{"compound": "wadeite-type K2TiSi3O9", "method": "r2SCAN meta-GGA", "elastic constant (C11) [GPa]": 143, "elastic constant (C12) [GPa]": 25.2, "elastic constant (C13) [GPa]": 49.3, "elastic constant (C33) [GPa]": 202, "elastic constant (C44) [GPa]": 35.1}
{"compound": "type-II clathrate Na3Si17", "method": "r2SCAN meta-GGA", "electrons per atom (filled shells, Si 3p)": 2.9, "band centre from the Fermi level (filled shells, Si 3p) [eV]": -4.45}
{"compound": "Bi2ZnFeO6", "space_group": "R3", "method": "r²SCAN+U", "bulk over shear modulus": 2.52, "longitudinal sound speed [km/s]": 4.66, "transverse sound speed [km/s]": 2.37, "mean sound speed [km/s]": 2.66, "Debye temperature [K]": 339, "minimum lattice thermal conductivity [W/(m K)]": 0.96}
{"compound": "Ca2CrRuO6", "space_group": "P2_1/c", "method": "r²SCAN+U", "mean Bader charge (Ca) [e]": 1.60, "mean Bader charge (Cr) [e]": 1.92, "mean Bader charge (Ru) [e]": 2.08, "mean Bader charge (O) [e]": -1.20}
{"compound": "ZrTi2Pd8", "space_group": "C2/m", "method": "r2SCAN meta-GGA", "colour CIELAB (L*)": 78, "colour CIELAB (a*)": 1, "colour CIELAB (b*)": 1, "colour CIELAB (C*)": 1}
{"compound": "BaBeS2", "space_group": "Ama2", "method": "r2SCAN meta-GGA", "electron effective mass [electron masses]": 1.30}
{"compound": "SrMgAl", "space_group": "Imm2", "method": "r2SCAN meta-GGA", "states at the Fermi level per eV per atom of its element (Sr 4d)": 0.60, "states at the Fermi level per eV per atom of its element (Al 3p)": 0.45}
{"compound": "BaCa2LaTe4", "space_group": "P2/m", "method": "r²SCAN+rVV10", "absorption of a small sphere in water (400 to 700 nm) [μm²/μm³]": 2.5, "absorption of a small sphere in water (700 to 1350 nm) [μm²/μm³]": 8.8}
{"compound": "FeNi2Al3", "space_group": "P4/mmm", "method": "r2SCAN meta-GGA", "colour CIELAB (L*)": 77, "colour CIELAB (a*)": -4, "colour CIELAB (b*)": 13, "colour CIELAB (C*)": 14}
{"compound": "Sc6AuAs2Se3", "space_group": "C2/m", "method": "r2SCAN meta-GGA", "permittivity at 633 nm (ε1)": 1.9, "permittivity at 633 nm (ε2)": 6.8}
{"compound": "tetragonal scheelite BiVO4", "observed": "BiVO4 (C2/c): bulk modulus = 150 GPa", "method": "r2SCAN meta-GGA", "bulk modulus [GPa]": 140}
{"compound": "rock-salt NdSe", "space_group": "Fm-3m", "method": "r²SCAN+rVV10", "states at the Fermi level [per eV per atom]": 0.48}